Calculated properties

| Crystal | Space group | Theory | Hyperbolic bandwidth [eV] | Absorptive part ε$_2$ of the interband dielectric function averaged from 800 to 2500 nm |
|---|---|---|---|---|
| Zr$_3$Cu$_6$Ga$_5$ intermetallic | Immm, No. 71 | DFT-r2SCAN | 0.00 | 39 |
| Sc$_2$Ni$_2$Cu intermetallic | C2/c, No. 15 | DFT-r2SCAN | 0.00 | 41 |
| Hf$_4$C$_2$Bi | R-3m, No. 166 | DFT-r2SCAN | 0.00 | 40 |
| Rh$_5$Zn$_4$Si (rhodium zinc silicide) | P4/mmm, No. 123 | DFT-r2SCAN | 0.00 | 28 |
| Ca$_4$PtIn intermetallic | C2/c, No. 15 | DFT-r2SCAN | 0.00 | 36 |
| SrRhSi$_3$ (strontium rhodium silicide) | I4mm, No. 107 | DFT-r2SCAN | 0.00 | 51 |
| Nb$_4$Rh$_5$Ga intermetallic | Pmmm, No. 47 | DFT-r2SCAN | 0.00 | 45 |
| Ca$_2$PtIn intermetallic | P4/mmm, No. 123 | DFT-r2SCAN | 0.00 | 25 |
| Sc6As3P2Se | C2/m | DFT-r2SCAN | 0.00 | 4.6 |
| Ba2Ir3PdSb4 | P-4m2 | DFT-r2SCAN | 0.00 | 34 |
| Mg$_6$Pd$_2$Bi intermetallic | Immm, No. 71 | DFT-r2SCAN | 0.00 | 54 |
| Ca$_2$C$_2$At | C2/c, No. 15 | DFT-r2SCAN | 0.41 | 3.7 |
| Co$_3$Ni$_2$ intermetallic | P4/mmm, No. 123 | DFT-r2SCAN | 0.00 | 37 |
| SrRh$_3$B$_2$ (strontium rhodium boride) | P6/mmm, No. 191 | DFT-r2SCAN | 0.00 | 23 |
| Sr2Au4Ga3Al | P-4m2 | DFT-r2SCAN | 0.00 | 38 |
| LaMgIr2Ga2 | P-3m1 | DFT-r2SCAN | 0.00 | 34 |